According to PET-OMat-S (machine-learned potential), Al5PBi2Sb2 in R3m (biaxially strained by +0.8% in the (0001) plane) has a volume of 29.8 A^3/atom.

According to r²SCAN, Ca3N2 in P63/mmc has a computed minimum direct band gap of 1.842 eV. In experiments on Ca3N2 (α, anti-bixbyite, Ia-3), the band gap is 1.55 eV.

According to B3LYP, SrO in P4/nmm has a computed bandgap energy of 5.43 eV. In experiments on SrO (Fm-3m), the band gap is 5.77 eV.

At the SevenNet-l3i5 (machine-learned potential) level, Mg4RhCu in P4/mmm shows a volume of 17.3 A^3/atom.

At the PBEsol+D3(BJ) level, LiGaTe2 in P-4m2 shows a me* of 0.17 m_0.

According to LDA, B3NP2 in Imm2 (remark: doubtful: it includes the strain energy of another functional's geometry) has a formation enthalpy of -0.48 eV per atom.

According to HSEsol, Ca2VO3 in C2/m has a computed bandgap energy of 2.67 eV.

At the r2SCAN+D4 level, GaAl2As2Sb in Imm2 shows a volume of 24.6 A^3/atom.

According to r²SCAN, LuMo5 in P4/mmm (-1% uniaxial strain parallel to [100]) (remark: without LO-TO splitting) has a maximum zone-center phonon frequency (no LO-TO splitting) of 265 cm-1.

At the vdW-DF3-opt1 level, Sc2RuAl in Fm-3m shows a volume of 17.4 A^3/atom.

At the r²SCAN level, Ta2Nb4AsP5 in Cm shows a cell length a of 11.97 angstrom, a b-axis lattice constant of 3.345 angstrom, a c-axis lattice parameter of 10.09 angstrom, a D_calc of 8.254 g/cm³, an avg. NN distance rNN of 2.541 angstrom and a lattice parameter β (conventional cell) of 106.3 degrees.

According to r²SCAN, HfNb2RuN4 in P3m1 has a D_calc of 9.826 g/cm³, an avg. NN distance rNN of 2.137 angstrom, a cell length a of 3.049 angstrom, a c-axis lattice parameter of 10.94 angstrom and an average of the 6 shortest interatomic distances from the Ru site of 2.285 angstrom.

At the r²SCAN level, CsRbInGaO4 in I-4 shows a me* of 0.37 m_0.

According to GGA-PBEsol, Pt9Al2Ga in P-3m1 has a cell length a of 5.488 angstrom, a c-axis lattice parameter of 6.716 angstrom, a D_calc of 17.82 g/cm³ and an avg. NN distance rNN of 2.732 angstrom.

At the HISS level, BaNiO3 in P63mc (+3% uniaxial strain parallel to [11-20]) shows a computed bandgap energy of 3.73 eV.

At the r²SCAN level, In4BAsP2Sb2 in Cm shows an average distance between each As atom and its closest neighbour of 2.616 angstrom and an average distance between each P atom and its closest neighbour of 2.256 angstrom.